| formula | system | method | remark | energy of the K conduction valley above the CBM, undoped host [eV] | Δ(E_K − E_CBM) of the conduction valley at K on doping [eV] | E_v − E_v,K (undoped host) [eV] |
|---|---|---|---|---|---|---|
| 2H-MoTe2 (P63/mmc) with Sb on 6.25% of the Te sites (1.6×10²¹ cm⁻³) | bulk layered crystal, periodic array of neutral dopants, at the undoped r2SCAN+rVV10 lattice, no spin-orbit coupling | HSE06 on r²SCAN+rVV10 geometries | not checked against measurements; its carriers are neither clearly free nor bound | 0.175 | 0.009 | 0.054 |